DFT results

r²SCAN+rVV10 predicts that C₁₄H₂₀N₆NiS₄ (P1̄) has an electron mass (along b) of 2.7 m_e.